With PBE+D3(BJ), we obtain for a 2D form of WNbN2I2 in Cm (2-layer slab) (remark: doubtful) a work function φ of 3.32 eV. With LDA, we obtain for the (001) NiCoGeSi surface in P21/m (11.7-Å-thick slab) a work function φ of 4.40 eV.